Calculated properties

## cubic Al<sub>2</sub>BMn<sub>3</sub> (space group P4<sub>1</sub>32)
r2SCAN meta-GGA results
bulk modulus B: 86 GPa

## Mn2WO6 (space group Cm)
r²SCAN+U results
bulk modulus B: 78 GPa